Formula & Space group & System & Theory & Remark & Result \\
\hline
Rb2MgCl2Br2 & I4/mmm & - & TASK & - & calculated direct band gap 7.363 eV \\
(11-20) rhombohedral ScInSe2 surface & R-3m, rhombohedral & 7.7 Å film & DFT-PBEsol & - & calculated direct band gap 1.014 eV \\
(100) tetragonal CsMgBi surface & P4/nmm, tetragonal & 10.0 Å film & HSE12s & - & calculated direct band gap 1.087 eV \\
CdSnSb2 & I-42d & (110) surface, 4.6 Å film & HISS+SOC & - & calculated direct band gap 1.274 eV \\
Ba2SrS3 & P-3m1 & - & DFT-HSE06 & - & calculated direct band gap 3.424 eV; direction-averaged hole mass m_h (harmonic mean) 0.571 m0 \\
(001) cubic SrAuP surface & P2_13, cubic & 9.8 Å film & DFT-r2SCAN & - & calculated direct band gap 0.654 eV \\
SrSn2Te3 & P-3m1 & - & HISS & - & calculated direct band gap 1.189 eV; direction-averaged hole mass m_h (harmonic mean) 0.184 m0 \\
(11-20) hexagonal LiAgC2 surface & P-6m2, hexagonal & 3.8 Å film & HISS & - & calculated direct band gap 4.625 eV \\
tetragonal hafnium monosulfide (HfS) & I4_1md, tetragonal & (110) facet, 11.9 Å film & DFT-r2SCAN & doubtful: the gap is so narrow that the bands may be crossed or inverted & calculated direct band gap 0.218 eV \\
(010) orthorhombic Nb3AsP2 surface & Fdd2, orthorhombic & 14.3 Å film & BEEF-vdW & doubtful: the gap is so narrow that the bands may be crossed or inverted & calculated direct band gap 0.128 eV \\
tetragonal RbAuC2 & P4/mmm, tetragonal & - & DFT (LDA) & - & calculated direct band gap 2.330 eV \\
monoclinic aluminium niobate & C2/m, monoclinic & - & DFT-HSE06 & - & calculated direct band gap 5.508 eV \\
KSnF3 & R-3 & (10-11) surface, 16.0 Å film & DFT-HSE06 & - & calculated direct band gap 4.676 eV \\
(100) tetragonal Sr2ScO3Cl surface & P4/nmm, tetragonal & 10.2 Å film & HSEsol & - & calculated direct band gap 4.316 eV \\
orthorhombic RaSrCdSb2 & Cmc2_1, orthorhombic & - & DFT-r2SCAN & - & calculated direct band gap 0.833 eV \\
(100) tetragonal CaAgAsO4 surface & I-4, tetragonal & 8.4 Å film & DFT-HSE06 & - & calculated direct band gap 3.502 eV \\
Na4SnSe4 & P-421c & (001) surface, 14.5 Å film & DFT-HSE06 & - & calculated direct band gap 2.564 eV \\
(11-20) trigonal CsCdTlCl6 surface & P312, trigonal & 13.6 Å film & DFT-HSE06 & - & calculated direct band gap 3.413 eV \\
tetragonal Na3AuO2 & P4_2/mnm, tetragonal & - & SOGGA & - & calculated direct band gap 1.882 eV \\
(110) orthorhombic CaIn2SnBi2 surface & Pmc2_1, orthorhombic & 4.2 Å film & DFT-r2SCAN & - & calculated direct band gap 0.415 eV \\
trigonal AlSCl & P3m1, trigonal & two-dimensional crystal, 2 layers & DFT-r2SCAN & - & calculated direct band gap 3.019 eV \\
trigonal Zn3S2Se & P3m1, trigonal & - & HSE06@PBE & - & calculated direct band gap 2.623 eV \\
(11-20) hexagonal Rb2KAs surface & P6_3/mmc, hexagonal & 14.6 Å film & HSE12s & - & calculated direct band gap 0.211 eV \\
(110) monoclinic Cs2SrSn2S4 surface & C2/m, monoclinic & 7.9 Å film & HISS+SOC & - & calculated direct band gap 2.429 eV \\